Computed values

Within optB86b-vdW, Ta$_{3}$WCo$_{8}$ (No. 160) (ISPIN = 1) is found to have a DOS within ~0.4 eV of E$_{F}$ of 1.480 states/eV per atom.